Q: What does LAK on r2SCAN geometries give for an O atom (of a hydroxyl; neighbours Ga at 1.87 Å (which has 5 O), In at 2.19 Å (6 O); H at 1.040 Å; 1.04 Å from the defect) at interstitial H (charge +1; as a hydroxyl; nearest metals Ga at 2.3 Å, Ga at 2.5 Å, In at 2.5 Å, Ga at 2.6 Å and Ga at 3.0 Å) in amorphous In-Ga oxide (In:Ga = 1:5) (remark: such values missed their lab check; a learned potential made the glass; the sign means little, as η is near 1)?
A: The NQCC C_Q for ¹⁷O is -3.28 MHz and the electric field gradient asymmetry parameter is 0.84.

Task: estimate the optB88-vdW//rev-vdW-DF2 result for the reaction Rh(acac)(cod)* → Rh(CH3C(O)CHC(CH2)O)(cod)* + H* on Rh(211) precovered with 7.9 NH per nm² (1.78 nm² cell, acac: acetylacetonate, cod: 1,5-cyclooctadiene) (remark: the same calculation in rev-vdW-DF2 missed its lab check on clean surfaces' barriers; the clean surface was searched harder than the layer; it binds differently on the clean surface).
Answer: ΔETS relative to the clean surface (gas-phase reference for both) 2.52 eV